Calculated properties

[rev-vdW-DF2] OH-terminated α-cristobalite SiO2(101) with 4.9 single Si-OH groups per nm², band of the symmetric C-H stretch of CH3 bonded to Mo (one mode per cell) at the reacting site after the step O-MoCl4* + AlMe3 → O-MoMeCl3* + AlMe2Cl (earlier: MoCl5 binds at O-H and loses Cl as HCl), lateral cell size 1.6 nm² (remark: such values missed their lab check in r2SCAN+rVV10; the product may have lower forms): harmonic frequency = 2915 cm^-1